Calculated properties

## a-InZnO (In:Zn = 2:1), O atom (bonded to 2 In and 1 Zn at 1.94 to 2.10 Å), quenched structure 3, no defects
HSE06 on r2SCAN geometries results
remark: such values missed their lab check; a learned potential made the glass
¹⁷O quadrupole coupling C_Q (eQV_zz/h): 5.34 MHz

## bilayer of WSiGeN4 (N-Si-N-W-N-Ge-N from the bottom) on WSiGeN4 (N-Ge-N-W-N-Si-N from the bottom) in AbBcBbA AcCbCcA stacking, stacking listed bottom to top, anions in uppercase
HSE06-D3(BJ) on r2SCAN+rVV10 geometries results
remark: not checked against measurements; sensitive to the layer spacing, which this method didn't relax
energy of this stacking minus that of AbBcBbA BaAcAaB stacking: 137.16 meV per unit cell

## diamond cubic elemental silicon, complex formed by tellurium on a lattice site and selenium on a lattice site, total magnetic moment 1 μB for q = +1 and 0 μB for q = 0
DD-r2SCAN results
remark: depends on the cell's size
charge-state transition level (+/0) referenced to the VBM: 1.00 eV
charge-state transition level (+/0) under the CBM: 0.14 eV

## amorphous Ga-Zn oxide (Ga:Zn = 1:5), Zn atom (bonded to 4 O at 1.98 to 2.12 Å), defect-free, quenched sample 3
r2SCAN meta-GGA results
remark: such values missed their lab check; a learned potential made the glass
⁶⁷Zn C_Q: -22.4 MHz
EFG asymmetry parameter η: 0.67

## wurtzite AlN (P63mc), B on Al's site next to interstitial H, net spin 0 μB at charge +1 and 1 μB at charge 0
DD-r2SCAN results
remark: one charge is never the lowest (negative U); such values missed their lab check
E(q = +1, Req of q = 0) − E(q = +1, Req of q = +1): 1.37 eV
Huang–Rhys factor on the q = +1 potential energy surface, starting from the q = 0 structure: 16
effective phonon energy at charge +1, +1/0 configuration coordinate: 83 meV
E(q = 0, Req of q = +1) − E(q = 0, Req of q = 0): 0.91 eV
Huang–Rhys factor on the q = 0 potential energy surface, starting from the q = +1 structure: 11
effective phonon energy at charge 0, +1/0 configuration coordinate: 73 meV

## La₂O₃ on HfO₂ (both amorphous), O atom (bonded to 4 La at 2.37 to 2.52 Å; 2.7 Å from the defect's centre; 3.1 Å into the amorphous La2O3 from the interface) at an O vacancy (charge +1; spin moment 1 μB; 3.5 Å into the amorphous La2O3 from the interface) in a stack
HSE06 ΔSCF results
remark: atoms' shifts narrowly missed their lab check; one small model of the interface; the mean of any spin-split line
O 1s binding energy shift relative to the average inside the defect-free amorphous La₂O₃: 0.27 eV

## pristine GaN (10-10) facet, C atom (in C2H5; bonded to 3 H and C; 2.7 Å above the adsorbate-free surface's top heavy atom) of reacted AlEt3 (split into C2H5Al (on Ga and N) and 2 × C2H5 (on Ga)), surface coverage 1.01 nm⁻²
HSE06 ΔSCF on r2SCAN+rVV10 geometries results
remark: not checked against measurements; other products may be lower
shift in carbon 1s binding energy from that of carbon bonded to 3 H and one C in the gas-phase AlEt3 monomer: -1.15 eV

## GaAs (F-43m) with Sn on 3.12% of the As sites (6.9×10²⁰ cm⁻³), periodic array of neutral dopants, at the undoped r2SCAN lattice, no spin-orbit coupling
r2SCAN meta-GGA results
remark: not checked against measurements
EV − EF (undoped host with the same number of holes in jellium): 0.224 eV

## Al(CH₃CH(CH₂)CH₃)2* + CuI* → Al(CH₃CH(CH₂)CH₃)2I* + Cu* on the Al/Cu-terminated (101) surface of θ-CuAl₂
optB88-vdW//rev-vdW-DF2 results
remark: the same calculation in rev-vdW-DF2 missed its lab check; only an estimate, as no saddle converged
Ea relative to separately adsorbed reactants: 0.22 eV

## gaseous TeH(CF3), name: hydrido(trifluoromethyl)tellurium
G0W0@ωB97X-D3(BJ)//ωB97X-D3(BJ) results
remark: not checked against measurements
binding energy of occupied level 8 counted down from the HOMO, degenerate levels counted once: 20.3 eV
binding energy of occupied level 9 counted down from the HOMO, degenerate levels counted once: 21.6 eV
binding energy of occupied level 10 counted down from the HOMO, degenerate levels counted once: 23.5 eV
binding energy of occupied level 11 counted down from the HOMO, degenerate levels counted once: 38.3 eV
binding energy of occupied level 12 counted down from the HOMO, degenerate levels counted once: 40.9 eV

## Si dangling bond (backed by two N and one O) with an added OH near the Si₂N₂O/Si(001) interface, 3.4 Å from interface 2 on the amorphous Si₂N₂O side
HISS results
remark: one site in one model; the site was built around H, so may be tight; a lower structure may be missing; the passivant also bonds to other atoms; not checked against measurements
passivation energy relative to molecular O₂ and H₂, EF at Si mid-gap, negative when exothermic: -3.34 eV
reaction energy ΔE of defect + H₂O → passivated defect + 1/2 H₂ (Fermi level at Si midgap, negative when exothermic): -0.58 eV

## antipolar o-Hf₀.₅Zr₀.₅O₂ (010) film (Pbca, freestanding, 6 cation layers thick), orientation referred to a 10.0 Å × 5.2 Å × 5.1 Å cell, cation planes alternately Hf and Zr, 2 surface O replaced 1:1 with NH per 51 Å² on each face
one-shot HSE06 on r2SCAN+rVV10 orbitals and geometries results
remark: not checked against measurements
E_surf (mean of both faces, relative to the crystal and free NH3 and H2O at 0 K): 2.19 J m-2
energy with respect to the bulk monoclinic (P21/c) phase and isolated NH₃ and H₂O molecules at 0 K: 631.8 meV per cation
bulk energy of the parent phase with respect to monoclinic P21/c bulk: 54.8 meV per cation

## thermal CoSi₂ ALD with the precursor [Co(tmeda)Cl₂] pulsed before the co-reactant SiH₂I₂ on the mixed Co–Si termination of CoSi₂(110), doses: 10 Pa for 2 s then 100 Pa for 10 s, with 5 s purges, tmeda: tetramethylethylenediamine
a mean-field microkinetic model on r2SCAN+rVV10//rev-vdW-DF2 (worse than guessing on published processes) results
remark: this model missed its lab check; growth from the precursor alone may be false; the model has no sink for the precursor's carbon, so any that stays limits growth; some by-products' volatility is assumed; self-limited growth, with solid C favoured; not yet steady
net areal density of Co atoms added per cycle at 300 °C: 0.29 atoms/nm²
net areal density of Si atoms added per cycle at 300 °C: 0.57 atoms/nm²

## α-cristobalite SiO₂(101) slab bearing 4.9 single silanols (≡Si-OH) per square nanometer of surface, band of the symmetric C-H stretch of CH3 bonded to Al (4 modes per cell) at the reacting site after the step O-SiMe3* + Al2Me6 → O-Al2Me5* + SiMe4 (earlier: SiMe3(NMe2) binds at O-H and loses NMe2 as HNMe2), 1.6 nm² surface cell
r2SCAN+rVV10 results
remark: not checked against measurements; the product may have lower forms
IIR per cell (E ⊥ surface): 3.6 km/mol

## As dangling bond, backed by one As, one Ga and one In, where Se replaces the As, near the interface of Al₂O₃ on In₀.₅Ga₀.₅As(001) with As termination, 0.9 Å deep in In₀.₅Ga₀.₅As, interface 1, top As-terminated In₀.₅Ga₀.₅As(001)/Al₂O₃ interface
HISS results
remark: one site in one model; shallow levels aren't counted; includes a wider rearrangement of the stack
stable charge state at the VBM of In₀.₅Ga₀.₅As: 0.00 e
stable charge state for the Fermi level at the In₀.₅Ga₀.₅As conduction band minimum: -2 e

## an O vacancy with added H near the interface of amorphous HfO2 on amorphous Al2O3, 5.5 Å into the amorphous HfO2 from interface 1
r2SCAN meta-GGA results
remark: one site in one model; shallow levels aren't counted; the passivant doesn't stay bonded at the defect; includes a wider rearrangement of the stack
q(EF = E_VBM), a-HfO₂: 3 e
thermodynamically stable charge state for EF at the a-HfO₂ CBM: 1 e

## B4 zinc monoxide, complex formed by a sulfur dopant on an oxygen site and a nitrogen dopant on an oxygen site, charge +2, spin 1/2, about C1 symmetry, nucleus: Zn with 2 O at 1.85 to 1.86 Å, 1 N at 2.07 Å and 1 S at 2.38 Å, 2.07 Å from the atom with the most spin
DD-PBE0 on HSE06 geometries results
zinc-67 nuclear quadrupole coupling constant (NQCC): 55.3 MHz
Voronoi spin population of the atom: 0.051 electrons

## unsupported (001) nanosheet comprising 6 cationic layers of m-Hf₀.₅Zr₀.₅O₂ (P21/c), Hf and Zr in alternate planes, 2×1 cell, bare, doped with 1 Ce for Hf per 53 Å² cell, dopants in the middle layers
one-shot HSE06 on r2SCAN+rVV10 orbitals and geometries results
remark: not checked against measurements; the k-mesh can miss a band edge
ionisation energy at the face with the higher vacuum level before doping: 8.62 eV
IP (face with the lower vacuum level prior to doping): 8.12 eV
EA at the face with the higher vacuum level prior to doping: 4.15 eV
electron affinity at the face with the lower vacuum level before doping: 3.65 eV
computed E_gap (counting any surface states): 4.47 eV

## a-InGaO (In:Ga = 1:5), O atom (bonded to 3 Ga at 1.86 to 2.03 Å), quenched structure 8, no defects
HSE06 on r2SCAN geometries results
remark: such values missed their lab check; a learned potential made the glass
¹⁷O quadrupole coupling C_Q (eQV_zz/h): 4.53 MHz

## Si₃Ge:Tl (P-4m2, [Tl] = 7.5×10²⁰ cm⁻³, 2.08% of Si sites), ordered-alloy crystal, periodically repeated neutral dopant, C2v site next to 2 Si and 2 Ge, fixed undoped r2SCAN cell
r2SCAN meta-GGA results
remark: not checked against measurements; another form is close in energy, and other methods may prefer it
SOC correction to EV − EF in a rigid-band model of the pristine host at equal hole density: 0.036 eV

## bare (0001)-oriented β-Si₃N₄ surface, surface Si atom (bonded to 3 N, and to N of the adsorbate; 0.2 Å below the adsorbate-free surface's top heavy atom; one of 2 alike) beside reacted HfCp(NMe2)3 (split into C11H22HfN3 (on N and Si) and H (on N)), surface coverage 0.67 nm⁻²
r2SCAN on r2SCAN+rVV10 geometries results
remark: the surface is metastable, as it has a lower form; other products may be lower
atoms-in-molecules (AIM) charge on Si in the ground state: 3.04 e
Q_Bader of Si (final state, incl. core-hole charge): 2.92 e
difference between the highest and lowest initial-state Si 2p3/2 shifts of like atoms: 0.09 eV

## HI adsorbed on Al-terminated Ni2Al3(10-11)
rev-vdW-DF2 results
remark: some starts fell apart, so it may be short-lived
shortest I–Al bond length between adsorbate and surface: 2.92 Å
d_I–H of the adsorbed species: 1.70 Å

## oxidation of the Ge–H bond in the SiGe cluster model Ge(SiH₃)₂(OH)–H by HO₂⁻ in water, pathway other than the lowest located, oxidation via two or more elementary steps, 3 additional waters treated explicitly, 1 molar etchant
ωB97M-V/SMD//B3LYP-D4 results
remark: this method missed its lab check; rough, as a constrained structure stands in for a saddle; probably too high, as this functional overestimates saddles with a long O-O bond; ωB97M-V's barriers for Ge and SiGe are far above those from measured etch rates
Gibbs free energy of activation ΔG‡ at 25 °C for the greatest climb from the reactants or any previously reached minimum: 115.9 kJ/mol

## rhombohedral Bi2Te3 (R-3m), interstitial Zn, with the pure elements as reservoirs
r2SCAN+rVV10 with HSE06 band edges results
remark: a lower state may be missing; not checked against measurements
defect formation energy at mid-gap: 0.02 eV
defect charge state q (EF at midgap): 2 e